## extra W atom in amorphous phosphosilicate with eight Si per P, charge state +2, ground-state site in each structural model, averaged over models
r²SCAN results
remark: this method missed its lab check; the glass is a bond-switching model
nearest-neighbor distance of W: 1.79 Å

## C (space group Fd-3m), W on C's site at the 90° Shockley partial, Burgers vector 1/6⟨112⟩, line along ⟨110⟩, glide plane (111), core structure: glide set, with the double-period reconstruction, one defect per 10.1 Å of line
r²SCAN results
shortest interatomic distance from W in the bulk crystal (charge state 0): 1.86 Å
Löwdin partial charge of W in the bulk for the 0 charge state: 0.85 e
Hirshfeld magnetic moment of W in the bulk in charge state 0: 1.30 μB
defect-induced volume change upon relaxation in the bulk, charge 0: 15.5 Å^3